| Crystal | System | Functional | Shortest Zr(adsorbate)-Ni(surface) bond length [Å] | Shortest N(adsorbate)-Ni(surface) bond length [Å] | Largest Δr(Zr–N) upon adsorption [Å] | Largest Δr(C–N) upon adsorption [Å] |
|---|---|---|---|---|---|---|
| Zr(NMe2)4 adsorbed on bare Ni(111) | coverage 1.20 per nm², intact | r²SCAN+rVV10 | 2.51 | 2.03 | 0.189 | 0.027 |